DFT results

| crystal | system | functional | remark | result |
|---|---|---|---|---|
| CH<sub>2</sub>CH adsorbate on the Al<sub>3</sub>Sc(111) slab with mixed Al–Sc termination and a pre-existing N adlayer of 13.8 atoms/nm² | 1.16 nm² cell | RPBE//rev-vdW-DF2 | the same calculation in rev-vdW-DF2 missed its lab check on clean surfaces; the surface itself rearranges; the layer rearranges into a higher form than its reference, and a lower one may exist; the layer has a lower arrangement that the search missed; the layer is metastable | ΔE<sub>f</sub> [CH<sub>4</sub>(g)/H<sub>2</sub>(g) reference] 2.11 eV; ΔE<sub>ads</sub> relative to the clean surface (positive = weaker adsorption) -0.68 eV |
| CH3N(C)CH2 adsorbed on W(110) | - | RPBE//rev-vdW-DF2 | the same calculation in rev-vdW-DF2 missed its lab check | formation energy E<sub>f</sub> with respect to gaseous CH<sub>4</sub>, NH<sub>3</sub> and H<sub>2</sub> 3.49 eV |
| Mo(N(CH3)2) adsorbed on Si-terminated hexagonal MoSi2(10-11) | - | rev-vdW-DF2 | this method missed its lab check | reaction energy to form it from solid molybdenum and gaseous CH<sub>4</sub>, NH<sub>3</sub> and H<sub>2</sub> 1.43 eV |
| N on O's site in amorphous In-Ga-Zn oxide (In:Ga:Zn = 1:3:2) | at an O site originally bonded to Ga at 1.85 Å, In at 2.06 Å, In at 2.12 Å, Zn at 2.47 Å, Fermi level at the conduction band minimum, against ½N2 and ½O2 | HSE06 hybrid DFT | a learned potential made the glass; not checked against measurements, and a related check on crystals missed; a single hole may be bound too weakly; one site in one model | E<sub>form</sub>, charge state 0 4.63 eV |
| adsorbed cyclo-C(CH<sub>2</sub>CH<sub>3</sub>)CHCH(O)CHCH on the (10-11) surface of ruthenium | - | r2SCAN+rVV10//rev-vdW-DF2 | the same calculation in rev-vdW-DF2 missed its lab check | formation energy E<sub>f</sub> with respect to gaseous CH<sub>4</sub>, H<sub>2</sub>O and H<sub>2</sub> 5.35 eV |
| substitutional N on the O site in amorphous Ga-Zn-O (Ga:Zn = 2:1) | at an O site originally bonded to Ga at 1.84 Å, Ga at 1.88 Å, Zn at 1.96 Å, Fermi level at the conduction band minimum, against ½N2 and ½O2 | HISS | a learned potential made the glass; not checked against measurements, and a related check on crystals missed; one site in one model | E<sub>form</sub>, charge state +1 6.92 eV; E<sub>form</sub>, charge state -1 2.89 eV |
| nitrogen-on-oxygen substitutional defect in amorphous indium-gallium-zinc oxide (In:Ga:Zn molar ratio of 2:2:1) | at an O site originally bonded to Ga at 1.84 Å, Zn at 2.02 Å, In at 2.09 Å, Fermi level at the conduction band minimum, against ½N2 and ½O2 | r2SCAN meta-GGA | a learned potential made the glass; not checked against measurements, and a related check on crystals missed; one site in one model | E<sub>form</sub>, charge state +1 5.37 eV; E<sub>form</sub>, charge state -1 4.44 eV |
| Ir(211) with adsorbed CHC | - | RPBE//rev-vdW-DF2 | the same calculation in rev-vdW-DF2 missed its lab check | ΔE<sub>f</sub> [CH<sub>4</sub>(g)/H<sub>2</sub>(g) reference] 2.25 eV |
| CH<sub>3</sub>CHCHC on Si-terminated Mo<sub>3</sub>Si(110) | - | r2SCAN+rVV10//rev-vdW-DF2 | the same calculation in rev-vdW-DF2 missed its lab check | ΔE<sub>f</sub> [CH<sub>4</sub>(g)/H<sub>2</sub>(g) reference] 3.97 eV |
| atomic Si adsorbed on Mo(110) precovered with 6.2 Br per nm² | 1.12 nm² cell | optB88-vdW//rev-vdW-DF2 | the same calculation in rev-vdW-DF2 missed its lab check on clean surfaces | ΔE<sub>f</sub> [SiH<sub>4</sub>(g)/H<sub>2</sub>(g) reference] -0.42 eV; ΔE<sub>ads</sub> relative to the clean surface (positive = weaker adsorption) 0.63 eV |
| O interstitial in amorphous Ga<sub>2</sub>O<sub>3</sub> | at a site where it rests at charge 0 as a peroxide ion, with O bonded to Ga at 1.97 Å, Ga at 2.01 Å, and O bonded to Ga at 1.88 Å, Ga at 2.12 Å, Fermi level at the conduction band minimum, against ½O2 | HSE06 hybrid DFT | a learned potential made the glass; not checked against measurements, and a related check on crystals missed; a single hole may be bound too weakly; one site in one model | E<sub>form</sub>, charge state -1 -0.23 eV |
| low-density a-InGaZnO<sub>4</sub> (5.24 g/cm³) with interstitial O | at a site where it rests at charge 0 as a peroxide ion, with O bonded to Ga at 1.89 Å, Zn at 2.11 Å, and O bonded to Ga at 1.93 Å, Zn at 2.18 Å, Fermi level at the conduction band minimum, against ½O2 | HISS | a learned potential made the glass; not checked against measurements, and a related check on crystals missed; a single hole may be bound too weakly; one site in one model; a lower form of another sort isn't counted | E<sub>form</sub>, charge state -1 0.04 eV |
| Cp adsorbed on Hf/N-terminated HfN(100) | - | r2SCAN+rVV10//rev-vdW-DF2 | the same calculation in rev-vdW-DF2 missed its lab check; the program warned about an electronic state | ΔE<sub>f</sub> [CH<sub>4</sub>(g)/H<sub>2</sub>(g) reference] 4.45 eV |
| TiH(CH<sub>3</sub>)Cl<sub>2</sub> adsorbate on Al-terminated γ-TiAl (110) | - | optB88-vdW//rev-vdW-DF2 | the same calculation in rev-vdW-DF2 missed its lab check | reaction energy to form it from solid titanium and gaseous CH<sub>4</sub>, HCl and H<sub>2</sub> -4.25 eV |
| NH<sub>2</sub>/δ-Ni<sub>2</sub>Si(100) (Ni-terminated, axes b < a < c) | - | rev-vdW-DF2 | this method missed its lab check | ΔE<sub>f</sub> [NH<sub>3</sub>(g)/H<sub>2</sub>(g) reference] -0.80 eV |
| fluorine-on-oxygen substitutional defect in amorphous indium-gallium-zinc oxide (In:Ga:Zn molar ratio of 2:1:1) | at an O site originally bonded to Ga at 1.84 Å, Zn at 1.86 Å, In at 2.14 Å, Fermi level at the conduction band minimum, against ½F2 and ½O2 | DD-PBE0 | a learned potential made the glass; not checked against measurements; one site in one model; includes a lasting rearrangement of the glass | E<sub>form</sub>, charge state +1 -0.99 eV; E<sub>form</sub>, charge state -1 0.38 eV |
| interstitial H near the HfO<sub>2</sub>/Si(001) interface | 6.9 Å into the amorphous HfO2 from interface 2, the lower (001) face of Si against HfO2, bonded to 1 O at charge +1, bonded to 2 Hf at charge -1, Fermi level at the VBM of Si, against H2 molecules | r2SCAN meta-GGA | one site in one model; not checked against measurements | E<sub>form</sub>(q = +1) -0.24 eV; E<sub>form</sub>(q = -1) 1.64 eV |
| an O vacancy near the interface of nitrided SiO2 on the polar faces of 4H-SiC | 3.9 Å into the amorphous SiO2 from interface 1, the Si face, (0001), of 4H-SiC against nitrided SiO2, at a site bonded to 2 Si, Fermi level at the VBM of 4H-SiC, against O2 molecules | HISS | one site in one model; not checked against measurements | E<sub>form</sub>(q = +1) 6.21 eV; E<sub>form</sub>(q = 0) 6.61 eV; E<sub>form</sub>(q = -1) 10.41 eV |
| a-In-Ga-Zn-O (In:Ga:Zn = 3:1:2) containing an O_i defect | at a site where it rests at charge 0 as a peroxide ion, with O bonded to In at 2.15 Å, In at 2.17 Å, and O bonded to Zn at 2.00 Å, In at 2.26 Å, Fermi level at the conduction band minimum, against ½O2 | HISS | a learned potential made the glass; not checked against measurements, and a related check on crystals missed; a single hole may be bound too weakly; one site in one model | E<sub>form</sub>, charge state -1 0.20 eV |
| CH<sub>3</sub>C(CH<sub>2</sub>)N on Al/Ni-terminated NiAl(110) | - | r2SCAN+rVV10//rev-vdW-DF2 | the same calculation in rev-vdW-DF2 missed its lab check | formation energy E<sub>f</sub> with respect to gaseous CH<sub>4</sub>, NH<sub>3</sub> and H<sub>2</sub> 2.99 eV |
| Si-terminated C49-TiSi<sub>2</sub>(021) slab (cell edges a < c < b) with adsorbed SiH<sub>3</sub>SiH<sub>2</sub>SiH<sub>2</sub> | - | r2SCAN+rVV10//rev-vdW-DF2 | the same calculation in rev-vdW-DF2 missed its lab check | ΔE<sub>f</sub> [SiH<sub>4</sub>(g)/H<sub>2</sub>(g) reference] -1.23 eV |
| nitrogen-on-oxygen substitutional defect in amorphous indium-gallium-zinc oxide (In:Ga:Zn molar ratio of 2:1:3) | at an O site originally bonded to Zn at 1.94 Å, Zn at 1.97 Å, In at 2.12 Å, In at 2.27 Å, Fermi level at the conduction band minimum, against ½N2 and ½O2 | DD-PBE0 | a learned potential made the glass; not checked against measurements, and a related check on crystals missed; a single hole may be bound too weakly; one site in one model | E<sub>form</sub>, charge state 0 4.88 eV |
| CH<sub>2</sub>C(CH<sub>2</sub>)NCH on Si-terminated CoSi<sub>2</sub>(111) | - | rev-vdW-DF2 | this method missed its lab check | formation energy E<sub>f</sub> with respect to gaseous CH<sub>4</sub>, NH<sub>3</sub> and H<sub>2</sub> 4.67 eV |
| CH<sub>3</sub>CHCHC on Ni/Si-terminated NiSi(111) | - | optB88-vdW//rev-vdW-DF2 | the same calculation in rev-vdW-DF2 missed its lab check | ΔE<sub>f</sub> [CH<sub>4</sub>(g)/H<sub>2</sub>(g) reference] 3.61 eV |
| CH3O adsorbed on Si-terminated HfSi(210) (axes b < c < a) | - | optB88-vdW//rev-vdW-DF2 | the same calculation in rev-vdW-DF2 missed its lab check | formation energy E<sub>f</sub> with respect to gaseous CH<sub>4</sub>, H<sub>2</sub>O and H<sub>2</sub> -0.50 eV |
| atomic Pt adsorbed on Pt(111) | - | r2SCAN+rVV10//rev-vdW-DF2 | the same calculation in rev-vdW-DF2 missed its lab check | formation energy referenced to solid Pt 1.13 eV |
| SiH<sub>2</sub>I(ads) on TiSi(210) (Si-term., b < c < a) | - | r2SCAN+rVV10//rev-vdW-DF2 | the same calculation in rev-vdW-DF2 missed its lab check; some starts fell apart, so it may be short-lived | formation energy E<sub>f</sub> with respect to gaseous SiH<sub>4</sub>, HI and H<sub>2</sub> -2.15 eV |
| F_i defect in amorphous In-Ga oxide, cation ratio In:Ga = 3:1 | at a site where it rests at charge -1 as a fluoride ion, with F bonded to Ga at 2.02 Å, In at 2.22 Å, Ga at 2.33 Å, Fermi level at the conduction band minimum, against ½F2 | r2SCAN meta-GGA | a learned potential made the glass; not checked against measurements; one site in one model | E<sub>form</sub>, charge state -1 -2.30 eV |
| CH adsorbed on the Rh(111) surface precovered with 11.9 × 10^14 O atoms/cm² | 1.01 nm² cell | optB88-vdW//rev-vdW-DF2 | the same calculation in rev-vdW-DF2 missed its lab check on clean surfaces | ΔE<sub>f</sub> [CH<sub>4</sub>(g)/H<sub>2</sub>(g) reference] 1.53 eV; ΔE<sub>ads</sub> relative to the clean surface (positive = weaker adsorption) 0.87 eV |
| interstitial N<sub>2</sub> in a-InGaZnO with In:Ga:Zn = 2:1:2 | at a site beside a void where it rests at charge 0 as an N2 molecule, with N bonded to In at 2.59 Å, and N bonded to no metal, Fermi level at the conduction band minimum, against N2 gas | HSE06 hybrid DFT | a learned potential made the glass; not checked against measurements; without dispersion; one site in one model | E<sub>form</sub>, charge state 0 0.95 eV |
| MoCp(NH) adsorbed on Mo/N-terminated β-Mo2N(001) | - | r2SCAN+rVV10//rev-vdW-DF2 | the same calculation in rev-vdW-DF2 missed its lab check | reaction energy to form it from solid molybdenum and gaseous CH<sub>4</sub>, NH<sub>3</sub> and H<sub>2</sub> 4.24 eV |
| interstitial O<sub>2</sub> in a-InGaZnO with In:Ga:Zn = 10:1:1 | at a site beside a void where it rests at charge 0 as a triplet O2 molecule, with O bonded to no metal, and O bonded to no metal, Fermi level at the conduction band minimum, against O2 gas | HSE06 hybrid DFT | a learned potential made the glass; not checked against measurements, and a related check on crystals missed; without dispersion; one site in one model | E<sub>form</sub>, charge state 0 1.01 eV; E<sub>form</sub>, charge state -1 0.68 eV |